Computed values

Si DB backed by three O atoms near the Si(001)/SiO2 interface, 3.1 Å into the amorphous SiO2 from interface 1, total charge 0, reaction: Si-Cl + H2O → Si-OH + HCl by RPBE (remark: one path at one site in one model; the top is that of the reactants' approach, before the bond breaks; the reactants have a lower arrangement; not checked against measurements) -> activation barrier in the forward direction 0.33 eV